Janus monolayer SnGeTe₂ of SnS type with Ge–Te in the top sublayer and Sn–Te in the bottom sublayer, relaxed from a polar start / r2SCAN meta-GGA (remark: not checked against measurements; another form is lower than the polar one) / cation effective charge over the full polar displacement: 5.7 e